Simulation summary

## Pd₈SbTe₂ [#12]
DFT-r2SCAN results
density of states at the Fermi level with spin-orbit coupling: 0.39 per eV per atom

## La₆RuIr₂ [#14]
DFT-r2SCAN results
average Bader charge of La: 0.99 e
average Bader charge of Ru: -1.75 e
average Bader charge of Ir: -2.10 e

## TiNbAu₄ [#123]
DFT-r2SCAN results
400–700 nm absorption cross section per volume of a sphere in water in the small-particle limit: 21 μm²/μm³
700–1350 nm absorption cross section per volume of a sphere in water in the small-particle limit: 5.4 μm²/μm³

## V₅Sb [#65]
DFT-r2SCAN results
wavelength of the reflectance dip: 610 nm
reflectivity at the dip: 51 %

## Cs₂SrI₂Cl₂ [#139]
r²SCAN+rVV10 results
ΔE(VB1–VB2): 0.00 eV

## CaY₂Ni₉ [#160]
DFT-r2SCAN results
plasma frequency: 2.91 eV
square root of the mean-square Fermi velocity: 2.52 ×10⁵ m/s
figure of merit ρ0λ: 15.9 ×10⁻¹⁶ Ω m²
lowest plasma frequency ωp: 2.51 eV
Drude plasma energy (maximum over directions): 3.08 eV
ρλ along the most favorable axis: 14.6 ×10⁻¹⁶ Ω m²

## CuNi2Te3 [P21/m]
r²SCAN+rVV10 results
average Bader volume of Cu: 13.1 Å^3
average Bader volume of Ni: 12.1 Å^3
average Bader volume of Te: 29.9 Å^3

## ordered NbSe₁.₅S₀.₅ [#156]
DFT-HSE06 results
calculated VBM–CBM gap: 0.0 eV